{"formula": "amorphous SiO₂ with an OH coverage of 4.1 nm⁻²", "case": "etch step (*O)2Si(OH)2 + HF(g) + NH3(g) → (*O)SiF(OH)2 + *OH + NH3(g) (HF breaking the Si-O back bond, with NH3 as the proton's relay), initial d(Si–O) = 1.60, 1.63, 1.64, 1.64 Å at one Si site, 1.45 nm² supercell", "xc": "ωB97M-V//r2SCAN+rVV10", "remark": "r2SCAN+rVV10 missed its lab check on barriers; a higher saddle may lie on the way; one patch of a glass that a learned potential made; one site of one small amorphous model; the saddle covers only a later part of the step; the surface is metastable, as it has a lower form", "activation barrier (from the adsorbed state) [eV]": 0.57, "transition-state energy (relative to the separated reactants) [eV]": -1.05}
{"formula": "otherwise clean Si(001)-2×1 with rebonded SB steps", "case": "reaction BH2* → BH* + H* (decomposition of an adsorbed fragment; the group's H moves to a surface Si atom that is three or more bonds from its site, and its B atom bonds to a surface Si atom that is two bonds from its site) at two neighbouring rebonded atoms at a step's foot (Si-BH2 and Si-H), 4.73 nm² cell", "xc": "RPBE//r2SCAN+rVV10", "remark": "r2SCAN+rVV10 missed its lab check on barriers; a bare dimer is flat rather than buckled in some state; a spin crossing wasn't calculated; its electronic state is in doubt; the steps were kept buckled, though a level form with spins is lower in some methods; the surface rearranged as it relaxed", "activation barrier [eV]": 2.27, "reverse barrier [eV]": 2.53}
{"formula": "clean GaAs(110)", "case": "reaction H2O(g) → OH* + H* (dissociative adsorption; OH goes to the Ga atom and H to the As atom) at two top atoms that face each other across a trough (bare Ga and bare As), 1.35 nm² cell", "xc": "r2SCAN+rVV10", "remark": "this method missed its lab check on barriers", "activation barrier (from the adsorbed state) [eV]": 0.95, "transition-state energy (relative to the separated reactants) [eV]": -0.02, "reverse barrier [eV]": 0.21}
{"formula": "amorphous Al3O3N", "case": "reaction Al-N + NH3 → Al-NH2 + H-N of one molecule with one Al-N bond, at the bond with the lowest transition state found", "xc": "r2SCAN on r2SCAN+rVV10 geometries", "remark": "barely checked against measurements; a learned potential made the glass; probably about 0.2 eV too low, to judge by coupled cluster on molecules; the search is unsure in glasses with a metal; the molecule may have easier ways to react; includes the molecule's move from another atom, where it may react more easily", "activation barrier (from the molecule's lowest state beside the bond) [eV]": 0.03}
{"formula": "C(100)-(2×1):H diamond with one H per dimer C", "case": "etch step (*C)2(*CH)CH + HF(g) → (*C)(*CH)CHF + *CH (HF breaking the C-C back bond), simulation box with 1.01 nm² in-plane area", "xc": "HSE06-D3(BJ)//r2SCAN+rVV10 with a CCSD(T) cluster correction", "remark": "r2SCAN+rVV10 missed its lab check on barriers", "activation barrier (from the adsorbed state) [eV]": 4.87, "transition-state energy (relative to the separated reactants) [eV]": 4.79, "reverse barrier [eV]": 1.28, "overall barrier (largest rise from any state to a later one) [eV]": 4.87}
{"formula": "Si0.5Ge0.5(100), with OH on each dimer's Si and H on its Ge, on alternate sides of the row", "case": "etch step (*GeH)(*Si)2Si(OH) + HF(g) → (*GeH)(*Si)2SiF + H2O(g) (HF replacing OH), at the Si that starts bonded to O at 1.66, Si at 2.35, Si at 2.36 and Ge at 2.47 Å, whose 1.66 Å bond breaks, 1.22 nm² cell", "xc": "RPBE//r2SCAN+rVV10", "remark": "r2SCAN+rVV10 missed its lab check on barriers; one random arrangement of the alloy", "activation barrier (from the adsorbed state) [eV]": 1.13, "transition-state energy (relative to the separated reactants) [eV]": 0.78, "reverse barrier (from the adsorbed products) [eV]": 1.20}
{"formula": "hydroxylated α-Al2O3(0001), with 5.1 terminal OH and 5.1 bridging OH per nm²", "case": "reaction O-H* + Si2Cl6 → O-Si(SiCl3)Cl2* + HCl (first ligand exchange; SiCl3 = trichlorosilyl), 1.37 nm² cell", "xc": "rev-vdW-DF2//r2SCAN+rVV10", "remark": "r2SCAN+rVV10 missed its lab check on barriers; a higher saddle may lie on the way", "activation barrier (from the adsorbed state) [eV]": 0.15, "transition-state energy (relative to the separated reactants) [eV]": -0.31, "reverse barrier (from the adsorbed products) [eV]": 0.63, "overall barrier (largest rise from any state to a later one, desorption included) [eV]": 0.23}
{"formula": "H-terminated Ge(110) (one H per surface Ge atom)", "case": "etch step Br2(g) → Br (on a further Ge and a further Ge) + Br (on a further H), with the surface's Ge-Ge and Ge-H parted, which frees HBr (the first reaction of Br2 near the Ge-Ge back bond of (*Ge)(*GeH)2GeH), simulation box with 1.36 nm² in-plane area", "xc": "RPBE//r2SCAN+rVV10", "remark": "r2SCAN+rVV10 missed its lab check on barriers; another bond may react more easily", "activation barrier (from the adsorbed state) [eV]": 0.71, "transition-state energy (relative to the separated reactants) [eV]": 0.66, "reverse barrier [eV]": 0.58}